compound  space group  system  method  remark  result
Ta₂HfC₃  P3̄m1, trigonal  neutral vacancy on the hafnium sublattice, 24 atoms per supercell, pure elements as reference  DFT-PBE  -  E_form 5.96 eV
ScInAl2S6  R3  Ge substituting for Al (site 1 of 2), 1 in 8  PBE0  -  total spin magnetic moment of the cell 1 μB; largest single-site spin moment (m_max) 0.199 μB
TiSSe  -  free-standing 2D crystal  GFN1-xTB (tight binding)  doubtful: so small a gap may close between the k-points  theoretical electronic band gap 0.08 eV
SiGeN2O  P21  (100) surface, 14.3 Å film  DFT (LDA)  -  surface formation energy 1.92 J m-2
Pt₂V  -  (001) thin film, ~13 Å thick  rev-vdW-DF2  -  E_vac − E_F 5.51 eV
In₅IrLa  P4/mmm, tetragonal  neutral iridium-on-indium antisite defect (11-fold site), 28 atoms per supercell, pure elements as reference  DFT-r2SCAN  doubtful: it includes the strain energy of another functional's geometry  E_form 1.72 eV
Ga3AlAs4  Cm  (010) surface, 10.2 Å film  DFT-PBE  -  VBM depth below vacuum 5.04 eV
ilmenite-type TiCdO₃  -  substitutional nitrogen impurity at the oxygen site, 8.33% N-doped  DFT-PBEsol  -  total spin magnetic moment of the cell 0.998 μB; largest single-site spin moment (m_max) 0.467 μB
TaSiAs(100) surface  P4/nmm, tetragonal  5.2 Å thick layer  DFT-PBEsol  -  E_vac − E_F 4.75 eV
RuIr  R-3m  (11-20) surface, 4.0 Å film  DFT-PBEsol  -  surface formation energy 3.31 J m-2
Al₃CuNi(112̄0) surface  P3̄m1, trigonal  4.1 Å thick layer  DFT (LDA)  doubtful  mean density of states in a window of roughly ±0.2 eV centred on E_F 0.586 states/eV per atom
NbW2CN2  P-6m2  neutral W vacancy, 24-atom cell, from the pure elements  DFT-r2SCAN  doubtful: it includes the strain energy of another functional's geometry  E_form 2.67 eV